Computed values

tetragonal Ti2NbPtN in P4/mmm, no. 123 by DFT-r2SCAN -> ρλ product along the least favorable axis 17.0 ×10⁻¹⁶ Ω m², degree of transport spin polarisation -9 %
monoclinic Li2Pd3Ag4 in C2/m, no. 12 by DFT-r2SCAN -> ρλ product along the least favorable axis 17.0 ×10⁻¹⁶ Ω m²
hexagonal BaPdAs in P-6m2, no. 187 by r2SCAN+rVV10 -> ρλ product along the least favorable axis 104 ×10⁻¹⁶ Ω m²
tetragonal BaMg2NiIn in P4/mmm, no. 123 by DFT-r2SCAN -> ρλ product along the least favorable axis 36.2 ×10⁻¹⁶ Ω m², degree of transport spin polarisation 33 %
Fe2Ga in P63/mmc by DFT-r2SCAN -> ρλ product along the least favorable axis 12.0 ×10⁻¹⁶ Ω m², degree of transport spin polarisation 76 %
SrTiTaIr2 in I-4m2 by DFT-r2SCAN -> ρλ product along the least favorable axis 21.6 ×10⁻¹⁶ Ω m²
hexagonal Sc3Rh2Ga3Ge in P-62m, no. 189 by DFT-r2SCAN -> ρλ product along the least favorable axis 16.7 ×10⁻¹⁶ Ω m²
monoclinic Y2CuAu in P21/m, no. 11 by DFT-r2SCAN -> ρλ product along the least favorable axis 20.7 ×10⁻¹⁶ Ω m²